Q: What does r2SCAN meta-GGA give for IrGaGe (F-43m)?
A: The mean Bader basin volume (Ir) is 22.3 Å³, the mean Bader basin volume (Ga) is 13.3 Å³ and the mean Bader basin volume (Ge) is 15.7 Å³.

Q: What does r²SCAN+rVV10 give for CuGa2Te3I (Cm)?
A: The nearest neighbours (Cu–Te) is 2.54 Å, the nearest neighbours (Ga–I) is 2.59 Å and the nearest neighbours (Ga–Te) is 2.62 Å.

Task: estimate the r2SCAN meta-GGA result for SrCu2Ge (P63/mmc).
Answer: states at the Fermi level 0.33 per eV per atom

Q: What does r2SCAN meta-GGA give for Lu4Zr3O12 (P-1)?
A: The electrons per atom (filled shells, Lu 5d) is 1.2, the band centre from the valence band top (filled shells, Lu 5d) is -2.74 eV, the electrons per atom (filled shells, Lu 4f) is 14, the band centre from the valence band top (filled shells, Lu 4f) is -1.52 eV, the electrons per atom (filled shells, Zr 4d) is 1.7 and the band centre from the valence band top (filled shells, Zr 4d) is -3.16 eV.